formula	space group	theory	shear modulus [GPa]	elastic modulus [GPa]
ScTiNi₂Sn₂	R3m	r²SCAN	57	148